Simulation summary

OH-terminated α-cristobalite SiO₂(101) with 4.9 single Si-OH groups per nm², band of the O-H stretch of OH bonded to Hf (one mode per cell) at the reacting site after the step Hf-O-H* + HfCl4 → Hf-O-HfCl3* + HCl (earlier: HfCl4 binds at O-H and loses Cl as HCl, then H2O replaces the grafted group's Cl with OH, releasing HCl (three times)), slab model with a cell area of 1.6 nm² | rev-vdW-DF2 (remark: the product may have lower forms) | average length of the bonds undergoing the stretching vibration: 0.969 angstrom
Cu(111) (clean) vs. a-SiO₂ (4.1 OH nm⁻²), initial uptake of Hf(NO3)4 after the inhibitor butanethiol (100 Pa; a full layer wherever it stays), precursor gas at 10 Pa | transition-state theory on r2SCAN+rVV10 (no better than guessing on published processes) (remark: this method missed its lab check on sticking probabilities; first steps on ideal surfaces, not a film's selectivity; one patch of a glass that a learned potential made; the slab has a lower form; this approach missed its lab check on selectivity; uptake on Cu(111) may be too high) | log10 of the ratio of the uptake rate on Cu(111) to that on SiO₂ at 250 °C: -23.5
bare (0001) surface of β-Si₃N₄, band of the C-H stretch of CH3 bonded to C (the highest in wavenumber of 3 such; one mode per cell) at the reacting site after the step Hf(NEtMe)4 → Hf(NEtMe)3* + NEtMe*, slab model with a cell area of 1.5 nm² | rev-vdW-DF2 (remark: not checked against measurements; the product may have lower forms) | absolute IR intensity A per cell (E-field perpendicular to the surface): 0.1 km/mol
substitutional La_Al in the TiN(001)-electrode/a-Al₂O₃/TiN(001)-electrode stack, 8.5 angstrom from the electrode's outer atomic plane at interface no. 1, inside non-crystalline Al₂O₃, bonding partners 4 O, 8.6×10¹³ per square centimetre | LAK (remark: one site in one model; includes another atom's leaving its site; includes a wider rearrangement of the stack; not checked against measurements) | formation energy at the electrode's Fermi level (against double hcp La and fcc Al): -0.28 eV